Calculated properties

hexagonal Co3Pd (P6_3/mmc, no. 194) was studied in r²SCAN, where its ΔH_f equals 0.01 eV atom⁻¹.

Within r²SCAN, monoclinic Na3InAs2 (P2_1/c, no. 14) is found to have a ΔH_f of -0.60 eV atom⁻¹.

cubic La4Pd12Sn (Im-3m, no. 229) was studied in r²SCAN, where its ΔH_f equals -0.85 eV atom⁻¹.

Within r²SCAN, monoclinic Zr2Ti3Ni2 (C2/m, no. 12) is found to have a ΔH_f of -0.21 eV atom⁻¹.